Simulation summary

r²SCAN predicts that P solute occupying an interstice in the Σ3 (111)/[1-10] symmetric tilt GB of bcc W (coverage of 1 P per 0.17 nm² of grain boundary, strained in tension perpendicular to the boundary at 0 K without Poisson contraction, 30-site bicrystal supercell with a smallest lateral dimension of 4.5 Å and boundaries separated by 14 Å) (remark: not checked against measurements; less sure, as a step didn't converge; a rearranged structure's, as it gave way in part first, so it may depend much on the loading steps; usually a few % past an instability) has a theoretical tensile strength from the maximum of the normal stress–strain curve of 30.7 GPa.
r²SCAN gives AlSb (F-43m) (in tension along [110], other stresses relaxed) (remark: this method missed its lab check) an ideal strength in tension (first peak of the true stress vs. strain curve) of 10.8 GPa and an ideal strength to Young's modulus ratio of 0.126.